Relaxed structures from a DFT study of perovskite BaTiO3 with 1 W for Ti and 1 Ba vacancy in 8 formula units; lowest arrangement found, stress-free

They can include metastable forms, forms that only their symmetry keeps from distorting, and reference structures, such as a clean host or a free molecule. Many lattices were held, and may come from another functional. Learned potentials proposed many of the starting structures, and made any amorphous part.

A crystal, started in the perovskite structure (Ba7Ti7WO24), relaxed in r2SCAN+rVV10 with the lattice free:
{"group": "R3m", "cell": {"a": 11.293, "c": 13.831}, "sites": [["Ba", "3a", 0, 0, 0.4986], ["Ba", "9b", 0.0055, 0.5028, 0.0015], ["Ba", "9b", 0.17, 0.34, 0.8366], ["O", "9b", 0.0809, 0.1618, 0.6729], ["O", "9b", 0.0859, 0.1719, 0.1709], ["O", "9b", 0.1623, 0.0812, 0.8323], ["O", "9b", 0.1639, 0.0819, 0.3345], ["O", "18c", 0.0006, 0.2539, 0.0047], ["O", "18c", 0.0063, 0.2536, 0.5072], ["Ti", "3a", 0, 0, 0.2586], ["Ti", "9b", 0.0074, 0.5037, 0.2494], ["Ti", "9b", 0.023, 0.5115, 0.7456], ["W", "3a", 0, 0, 0.7603]]}

A crystal, started in the perovskite structure (Ba7Ti7WO24), relaxed in PBEsol with the lattice free:
{"group": "R3m", "cell": {"a": 11.244, "c": 13.796}, "sites": [["Ba", "3a", 0, 0, 0.5047], ["Ba", "9b", 0.0055, 0.5027, 0.0079], ["Ba", "9b", 0.1703, 0.3407, 0.843], ["O", "9b", 0.0806, 0.1612, 0.6758], ["O", "9b", 0.0858, 0.1716, 0.1727], ["O", "9b", 0.1637, 0.0819, 0.8358], ["O", "9b", 0.1643, 0.0822, 0.3357], ["O", "18c", 0.0805, 0.4096, 0.6699], ["O", "18c", 0.0845, 0.4163, 0.17], ["Ti", "3a", 0, 0, 0.2606], ["Ti", "9b", 0.003, 0.5015, 0.7657], ["Ti", "9b", 0.1734, 0.3467, 0.5977], ["W", "3a", 0, 0, 0.7589]]}

A crystal, started in the perovskite structure (Ba7Ti7WO24), relaxed in PBEsol with the lattice free:
{"group": "Cm", "cell": {"a": 11.217, "b": 11.213, "c": 8.014, "beta": 90.22}, "sites": [["Ba", "2a", 0.0006, 0, 0.5071], ["Ba", "2a", 0.0086, 0.5, 0.9954], ["Ba", "2a", 0.4999, 0.5, 0.9957], ["Ba", "4b", 0.2538, 0.2554, 0.5057], ["Ba", "4b", 0.2542, 0.2542, 0.9976], ["O", "2a", 0.2491, 0, 0.5018], ["O", "2a", 0.2499, 0.5, 0.015], ["O", "2a", 0.2514, 0, 0.0184], ["O", "2a", 0.2536, 0.5, 0.5111], ["O", "4b", 0.0014, 0.2452, 0.5094], ["O", "4b", 0.124, 0.126, 0.7573], ["O", "4b", 0.1255, 0.3698, 0.2552], ["O", "4b", 0.126, 0.3719, 0.7624], ["O", "4b", 0.1301, 0.1211, 0.2595], ["O", "4b", 0.3711, 0.1245, 0.7625], ["O", "4b", 0.3716, 0.1227, 0.2568], ["O", "4b", 0.3733, 0.3755, 0.7575], ["O", "4b", 0.3738, 0.3762, 0.2602], ["O", "4b", 0.4998, 0.2503, 0.0189], ["Ti", "2a", 0.2521, 0.5, 0.7384], ["Ti", "2a", 0.26, 0.5, 0.2483], ["Ti", "2a", 0.2644, 0, 0.7411], ["Ti", "4b", 0.009, 0.2523, 0.7375], ["Ti", "4b", 0.0092, 0.2571, 0.2494], ["W", "2a", 0.2569, 0, 0.2548]]}

A crystal, started in the perovskite structure (Ba7Ti7WO24), relaxed in LDA with the lattice free:
{"group": "R3m", "cell": {"a": 11.138, "c": 13.653}, "sites": [["Ba", "3a", 0, 0, 0.4948], ["Ba", "9b", 0.0059, 0.503, 0.999], ["Ba", "9b", 0.17, 0.34, 0.8336], ["O", "9b", 0.0811, 0.1622, 0.6717], ["O", "9b", 0.0844, 0.1688, 0.173], ["O", "9b", 0.1642, 0.0821, 0.8319], ["O", "9b", 0.1693, 0.0847, 0.3374], ["O", "18c", 0.0043, 0.2532, 0.5057], ["O", "18c", 0.0798, 0.4126, 0.6705], ["Ti", "3a", 0, 0, 0.242], ["Ti", "9b", 0.0017, 0.5008, 0.2472], ["Ti", "9b", 0.0103, 0.5052, 0.7418], ["W", "3a", 0, 0, 0.7553]]}
